DFT results

[r2SCAN] GdRuC2 [Cmcm]: rigidity modulus = 96.2 GPa, Young's modulus of elasticity = 244 GPa, Poisson ratio (ν) = 0.27, ρ = 8.89 g/cc, K = 171 GPa, universal elastic anisotropy index = 1.0
[r2SCAN] GdNiGe [#62]: rigidity modulus = 58.0 GPa, Young's modulus of elasticity = 147 GPa, Poisson ratio (ν) = 0.27, ρ = 8.87 g/cc, K = 104 GPa, universal elastic anisotropy index = 0.25
[r2SCAN] YRhB4 [Pbam]: rigidity modulus = 157 GPa, Young's modulus of elasticity = 380 GPa, Poisson ratio (ν) = 0.21, ρ = 6.38 g/cc, K = 220 GPa, universal elastic anisotropy index = 0.24
[r2SCAN] TiMo2Ge6 [#21]: rigidity modulus = 115 GPa, Young's modulus of elasticity = 277 GPa, Poisson ratio (ν) = 0.21, ρ = 8.17 g/cc, K = 156 GPa, universal elastic anisotropy index = 0.07
[r2SCAN] Sc6GeC2S3 [#12]: rigidity modulus = 76.1 GPa, Young's modulus of elasticity = 185 GPa, Poisson ratio (ν) = 0.22, ρ = 3.83 g/cc, K = 109 GPa, universal elastic anisotropy index = 0.13
[r2SCAN] BaIrGa2 [#194]: rigidity modulus = 30.9 GPa, Young's modulus of elasticity = 81.5 GPa, Poisson ratio (ν) = 0.32, ρ = 8.24 g/cc, K = 72.2 GPa, universal elastic anisotropy index = 0.46
[r2SCAN] La2MgAu4Sn [P-3m1]: rigidity modulus = 19.3 GPa, Young's modulus of elasticity = 53.6 GPa, Poisson ratio (ν) = 0.39, ρ = 10.6 g/cc, K = 81.2 GPa, universal elastic anisotropy index = 0.25
[r2SCAN+U] Na2MnU2(C2O4)6·4H2O [#2]: rigidity modulus = 18.7 GPa, Young's modulus of elasticity = 49.1 GPa, Poisson ratio (ν) = 0.31, ρ = 3.32 g/cc, K = 41.8 GPa, universal elastic anisotropy index = 1.9